First-principles data

Formula; Space group; Functional; net spin moment [μB per atom]
trigonal Ag2GaO(BO3); P-3; DFT-r2SCAN; 0.0